First-principles data

According to r2SCAN+SOC, PbSiP2 [I-42d] has an electronic density of states near the Fermi level (within about 0.2 eV) of 0.024 states/eV per atom.

At the HSE06 hybrid DFT level, MgAuSb [F-43m] (under biaxial strain of +2% in the (001) plane) shows an electronic density of states near the Fermi level (within about 0.2 eV) of 0.097 states/eV per atom, a strain energy per atom of 4.848 meV atom⁻¹ and a direction-averaged in-plane stress σ_ip (positive for tension) of 1.609 GPa.